Calculated properties

* 2H-aluminum nitride, Li-H pair (Li_Al–Hᵢ), charge +1, spin 1, about Cs symmetry, nucleus: Al with 4 N at 1.86 to 1.94 Å and 1 Li at 2.54 Å, 1.94 Å from the atom with the most spin, mean of 2 alike: r²SCAN on HSE06 geometries (remark: the ground state is unsure) e²qQ/h of ²⁷Al 8.18 MHz, net spin within the atom's Voronoi cell -0.001 electrons
* α-alumina in R3̄c, rhombohedral, Cr-for-Al substitution (Cr_Al), charge +1, spin 1, about C1 symmetry, nucleus: Al with 6 O at 1.85 to 1.96 Å, 3.27 Å from the atom with the most spin: r²SCAN on HSE06 geometries e²qQ/h of ²⁷Al -1.71 MHz, net spin within the atom's Voronoi cell 0.004 electrons